In₆Ga₂PtO₈ (Fm3̄m, #225), Pb_In, substitution level 1/12
functional: DFT (r2SCAN)
remark: doubtful: the moment doesn't fit the electron count, so bands are partly filled on this k-mesh
theoretical maximum bandgap in the neighbourhood of the Fermi energy: 0.495 eV
theoretical energy gap between occupied and unoccupied states: 0.000 eV

Mg5PtZn4 (P4/mmm), Li substituting for Mg (next to 6 Mg and 8 Zn), 1 in 20
functional: PET-OMat-S (machine-learned potential)
ΔE_sub: -0.24 eV